Simulation summary

compound & theory & remark & result \\
\hline
OH on Sb's site in free-standing monolayer antimonene (buckled honeycomb) & r²SCAN+rVV10 & - & charge state with the lowest formation energy at midgap E$_{F}$ 0.00 e \\
interstitial Nb inside the layer in free-standing monolayer 2H-MoS2 & r²SCAN+rVV10 & - & charge state with the lowest formation energy at midgap E$_{F}$ 0.00 e \\
Fe on Zr's site in free-standing monolayer 1T-ZrS2 & r²SCAN+rVV10 & - & charge state with the lowest formation energy at midgap E$_{F}$ -1 e \\
Cl_ad on free-standing ML GaTe & r²SCAN+rVV10 & - & charge state with the lowest formation energy at midgap E$_{F}$ -1 e \\
B-site Mn substitutional in a freestanding hexagonal BN sheet & r²SCAN+rVV10 & - & charge state with the lowest formation energy at midgap E$_{F}$ 0.00 e \\
free-standing 2H-WSe$_{2}$ ML with Ni at one W site and an H atom adsorbed beside it & rev-vdW-DF2 & - & charge state with the lowest formation energy at midgap E$_{F}$ 0.00 e \\
S on As's site in free-standing monolayer arsenene (buckled honeycomb) & rev-vdW-DF2 & - & charge state with the lowest formation energy at midgap E$_{F}$ 0.00 e \\
Cr adatom on freestanding monolayer 1T-HfS$_{2}$ & r²SCAN+rVV10 & - & charge state with the lowest formation energy at midgap E$_{F}$ 1 e \\
Al-adatom defect on free-standing monolayer SnS in the puckered phase & r²SCAN+rVV10 & a further charge may be stable & charge state with the lowest formation energy at midgap E$_{F}$ 1 e \\
substitutional defect Cr_W in an unsupported 2H-WTe$_{2}$ sheet one monolayer thick & rev-vdW-DF2 & - & charge state with the lowest formation energy at midgap E$_{F}$ 0.00 e \\
interstitial of B within the atomic layer of free-standing single-layer InSe & hybrid DFT (HSE06) & - & charge state with the lowest formation energy at midgap E$_{F}$ 1 e; maximum stable charge state 1 e; most negative thermodynamically stable charge -1 e \\
single Ni atom adsorbed on the Se side of free-standing 2H Janus WSSe monolayer & dielectric-dependent range-separated hybrid r²SCAN & - & charge state with the lowest formation energy at midgap E$_{F}$ 0.00 e; maximum stable charge state 1 e; most negative thermodynamically stable charge 0.00 e \\